LaYMn2Ru2P4 (C222, No. 21)
functional: vdW-DF3-opt2
volume: 15.6 Å³ per atom